HLiO (#129), -2.4% [110] uniaxial strain, lateral dimensions fixed | PBE+D3(BJ) | energy relative to the unstrained cell 1.803 meV/atom | uniaxial stress, positive in tension -2.175 GPa